crystal & symmetry & case & method & remark & result \\
\hline
Ta3AsP2 & P-6m2 & - & r2SCAN meta-GGA & - & unit-cell parameter a 3.345 Å; cell length c 10.09 Å; volumetric mass density 11.55 g/cm³; avg. NN distance r_NN 2.544 Å; minimum distance between any two atoms 2.526 Å \\
tetragonal Fe2B & I4/mcm & As substituting for Fe, 1 in 16 & r2SCAN meta-GGA & - & N(E) within ~0.4 eV of E_F 0.506 states/eV per atom; degree of spin polarisation around E_F -42.06 %; net magnetic moment of the simulation cell (spin only) 33.41 μB; largest local spin magnetic moment μ_spin 2.566 μB \\
W2C & P-31m & chromium-for-tungsten substitution, 1 out of 18 & HSE06 hybrid DFT & - & substitution energy E_sub 1.16 eV \\
AgCuO2 & P63/mmc & zinc-for-copper substitution, 1 out of 8 & HISS & - & N(E) within ~0.4 eV of E_F 0.088 states/eV per atom; degree of spin polarisation around E_F -50.75 %; net magnetic moment of the simulation cell (spin only) 15 μB; largest local spin magnetic moment μ_spin 1.124 μB \\
Pt4Ag & R-3m & (10-11)-oriented surface, slab thickness = 7.2 Å & r2SCAN meta-GGA & - & N(E) within ~0.2 eV of E_F 1.241 states/eV per atom \\
Mn5Rh & P-62m & - & r2SCAN meta-GGA & - & calculated band gap E_g 0.00 eV \\
TlHgInBrCl5 & P1 & - & GGA-PBEsol & - & average electron effective mass 0.67 mₑ \\
FrK2H3 & P-3m1 & - & mTASK & - & calculated band gap E_g 6.20 eV \\
Au2AgIn2Sn & P-4m2 & Li substituting for Au, 1 in 8 & HSE06 hybrid DFT & - & substitution energy E_sub 0.35 eV \\
Li6Zn5Sn & Immm & - & GGA-PBEsol & - & V/N 14.9 Å3/atom \\
InAl8 & I4/mmm & (001)-oriented surface, slab thickness = 4.0 Å & HSE06 hybrid DFT & doubtful: it includes the strain energy of another functional's geometry & surface formation energy 0.88 J/m² \\
MgIrPtZn & F-43m & palladium-for-platinum substitution, 1 out of 8 & r2SCAN meta-GGA & - & substitution energy E_sub 0.24 eV \\
Ni3Ga2Al & P-3m1 & - & GGA-PBEsol & - & V/N 11.8 Å3/atom \\
InAlPAs & P-4m2 & neutral antisite aluminum on the arsenic sublattice, 32-atom simulation cell & HSE06 hybrid DFT & - & calculated E_gap (HOMO-LUMO) 0.000 eV \\
Ag3PTe4 & Pmn21 & - & vdW-DF & doubtful: the gap is so narrow that the bands may be crossed or inverted & calculated E_g (direct) 0.042 eV \\
ordered Sn0.5Si0.5O2 & P63 & - & GGA-PBEsol & - & V/N 19.2 Å3/atom \\
Zr2TiS3Se3 & - & tin-for-zirconium substitution (next to 3 S and 3 Se) in a sheet, 1 out of 6 & HISS & - & E_vac − E_VBM 6.70 eV \\
Cr4Ru & I4/m & - & HSE12s & - & N(E) within ~0.2 eV of E_F 0.763 states/eV per atom \\
Al7P2As5 & Imm2 & silicon-for-arsenic substitution (site 3 of 3), 1 out of 10 & LAK & doubtful: it includes the strain energy of another functional's geometry & substitution energy E_sub 2.55 eV \\
Ag2HgSiSe3Te & Cm & antimony-for-selenium substitution (site 2 of 2), 1 out of 12 & r2SCAN meta-GGA & - & unit-cell parameter a 8.436 Å; lattice constant b 8.578 Å; cell length c 7.325 Å; avg. dopant–NN distance (4 neighbors) 2.698 Å; ΔV/V (per-atom volumes) 0.912 % \\
IrSbS & Pca21 & (100) surface, 9.0 Å film & HSE06 hybrid DFT & - & calculated band gap E_g 0.69 eV \\
hcp Au & P63/mmc & - & HSE06 hybrid DFT & doubtful & N(E) within ~0.4 eV of E_F 0.297 states/eV per atom \\
LaLuGa2O6 & R32 & - & DFT-LDA & - & average electron effective mass 0.43 mₑ \\
SrSnF6 & Fm-3m & (001)-oriented surface, slab thickness = 13.1 Å & HISS+SOC & - & calculated band gap E_g 8.67 eV \\